Calculated properties

* ordered In0.5Al0.5F3(01-12) surface in R-3, No. 148, sites: 1: the study of adsorption in the RPA (on RPBE's orbitals and r2SCAN+rVV10's structures) adsorption energy of H2O in the random phase approximation -1.66 eV
* Os3Ir in P63/mmc, (0001) surface, sites: 1: RPA, on RPBE's structures adsorption energy of H2O in the random phase approximation -0.46 eV, adsorption energy of NH3 in the random phase approximation -1.09 eV, H2O adsorption energy minus NH3 adsorption energy in the random phase approximation 0.63 eV